trigonal Al5GaN6 (P31m) was studied in PBE0, where its calculated width of the largest electronic gap close to EF equals 5.882 eV and its calculated E_LUMO − E_HOMO equals 5.882 eV.